Calculated properties

compound & case & functional & mean separation of the defect's magnesium atom from 4 neighbouring carbon atoms [angstrom] \\
\hline
4H-carborundum & complex of a Ga dopant on a Si site and a Mg dopant on a Si site, 4H polytype, charge 0, Cs symmetry & PBEsol at r²SCAN's lattice & 2.107 \\